| Compound | Case | Theory | e²qQ/h for ⁶⁹Ga [MHz] | Site spin magnetisation (Voronoi-cell integration) [electrons] |
|---|---|---|---|---|
| GaN | complex of a vacancy on the N sublattice and O replacing N, charge +1, spin 1/2, about Cs symmetry, nucleus: Ga with 2 N at 1.96 Å and 1 O at 2.10 Å, with the most spin | r2SCAN on HSE06 geometries | 47.4 | 0.216 |